Calculated properties

compound	space group	theory	remark	energy of mixing from ZrNiBi and ZrCoBi in the F-43m structure [meV/atom]
Zr4CoNi3Bi4	P-43m	r2SCAN	doubtful	-3.862